DFT results

Within HSE06+BSE, trigonal GeO5Sc2Zn [P3m1, #156] is found to have a reflectance at 589 nm of 18.86 % and a refractive index at 589 nm of 2.535.

orthorhombic ClCs2I3Zn [Immm, #71] was studied in PET-OMat-S (machine-learned potential), where its bulk modulus equals 10 GPa.